Calculated properties

Within HSE06-D3(BJ)//r2SCAN+rVV10, HfCl4 adsorbed on a full inhibitor layer of bis(dimethylamino)dimethylsilane (bound by SiMe2(NMe2)2 + H* → SiC4H12N* + C2H7N; 0.7 per nm²) on methylated amorphous SiO2 (a model of SiOCH), with 2.8 Si-CH3 and 1.4 OH per nm² (1.45 nm² cell) (remark: not checked against measurements; one patch of a glass that a learned potential made; the slab may have a lower form) is found to have a molecular adsorption energy (negative if bound) of -0.68 eV.